DFT results

crystal  symmetry  system  functional  remark  result
Tl2ReCl6  Fm-3m  (111) surface, 11.2 Å film  HSE06  not the ground state  electron affinity 4.11 eV
AgCu₄(110)  I4/mmm  film thickness 7.5 Å  r2SCAN  -  work function 4.47 eV
Ga₄Al₂P₃Sb₃  Pm  neutral antimony vacancy (VSb) (next to 1 Al and 3 Ga), 24-atom simulation cell  r2SCAN  -  calculated gap between filled and empty levels 0.000 eV
Nb4IrPd3Si4  Pm  neutral C interstitial, 24-atom cell  r2SCAN  -  density of states within about 0.4 eV of the Fermi level 0.489 states/eV per atom
ThOHCl  R-3m  neutral Cl vacancy, 32-atom cell  LDA  -  calculated widest gap near the Fermi level 3.178 eV; calculated gap between filled and empty levels 0.147 eV
Ca3La4  -  (101) film, about 11 Å thick ({771} on the underlying cubic axes), with Ba for the outermost Ca  HSE06  -  calculated band gap 0.00 eV
scheelite scandium vanadate  -  substitutional zinc impurity at the vanadium site (Zn_{V}), sublattice concentration 1/4  HSE12s  -  calculated gap between filled and empty levels 0.028 eV; net spin moment of the cell 3 μB; largest spin moment on one atom 0.808 μB
Zr₃CoBi  P2₁/m  -  AM05  doubtful: it includes the strain energy of another functional's geometry  formation energy -0.36 eV/atom